DFT results

Crystal	Case	Functional	Remark	Result
OH-terminated amorphous SiO2 (4.1 OH nm⁻²)	reaction O-[C3H9Si]* + GaCl3 → O-GaCl2* + [C3H9Si]Cl at a full inhibitor layer of (dimethylamino)trimethylsilane (bound by SiMe3(NMe2) + H* → SiC3H9* + C2H7N; 2.8 per nm²), less one molecule per cell,, 1.45 nm² cell	HSE06-D3(BJ)//r²SCAN+rVV10	not checked against measurements; one patch of a glass that a learned potential made; the slab has a lower form	transition-state level, with the zero of energy at the separated reactants 0.56 eV; reaction barrier from the adsorbed state 1.66 eV; E(adsorbed products) − E(separated reactants) -0.35 eV; ΔE, separated reactants → separated products -0.02 eV
(110) face of tungsten with a half monolayer of atomic oxygen adsorbed in threefold hollow positions (2×1 periodicity)	reaction HfCl4 → HfCl3* + Cl* at a full inhibitor layer of aniline (bound by aniline → C6H6N* + ½ H2; 3.5 per nm²), less one molecule per cell,, 1.70 nm² cell	optB88-vdW//r²SCAN+rVV10	not checked against measurements	E(adsorbed products) − E(separated reactants) -1.33 eV
OH-terminated amorphous HfO2 (6.7 OH nm⁻²)	reaction O-H* + Hf(NMe2)4 → O-Hf(NMe2)3* + HNMe2 (Hf(NMe2)4 = tetrakis(dimethylamido)hafnium) at a full inhibitor layer of butyl(dimethylamino)dimethylsilane (bound by SiMe2(nBu)(NMe2) + H* → SiC6H15* + C2H7N; 2.5 per nm²), 1.19 nm² cell, gas at 10 Pa	transition-state theory on rev-vdW-DF2//r²SCAN+rVV10	not checked against measurements; a surface atom is drawn up, over an unknown barrier; an unconfirmed saddle; one patch of a glass that a learned potential made; with estimated vibrations	log10 of the first-order rate constant for reaction of the adsorbed species, in s⁻¹, at 250 °C -17.9
bare TiN(100)	reaction Mo(CO)6 → Mo(CO)5* + CO* at a full inhibitor layer of 3-hexyne (bound by hexyne → C6H9* + ½ H2; 2.8 per nm²), 1.78 nm² cell	rev-vdW-DF2//r²SCAN+rVV10	not checked against measurements; from a constrained structure, not a true saddle	transition-state level, with the zero of energy at the separated reactants 1.00 eV; increase in TS energy caused by the inhibitor, relative to the uninhibited surface, each at its best site 1.57 eV
Cu(111) (clean surface)	reaction RuO4 → RuO3* + O* at a full inhibitor layer of octylphosphonic acid (bound by OctPO3H2 → PC8H18O3* + ½ H2; 5.4 per nm²), 1.48 nm² cell, gas at 10 Pa	transition-state theory on optB88-vdW//r²SCAN+rVV10	not checked against measurements; a higher saddle may lie on the way; the inhibitors move aside, over an unknown barrier; with estimated vibrations	log10 of the first-order rate constant for reaction of the adsorbed species, in s⁻¹, at 250 °C -10.0
bare Ru(0001)	reaction Hf(NMe2)4 → Hf(NMe2)3* + NMe2* (Hf(NMe2)4 = tetrakis(dimethylamido)hafnium) at a full inhibitor layer of p-toluidine (bound by toluidine → C7H8N* + ½ H2; 1.9 per nm²), 1.57 nm² cell, gas at 10 Pa	transition-state theory on rev-vdW-DF2//r²SCAN+rVV10	not checked against measurements; from a constrained structure, not a true saddle; the inhibitors move aside, over an unknown barrier; the product can fall back, so it assumes a further step that takes 1 s; with estimated vibrations	common logarithm of the net per-site reaction rate in s⁻¹ at 150 °C, competition from other reactions ignored -21.9; common logarithm of the net per-site reaction rate in s⁻¹ at 250 °C, competition from other reactions ignored -21.5; common logarithm of the net per-site reaction rate in s⁻¹ at 350 °C, competition from other reactions ignored -21.2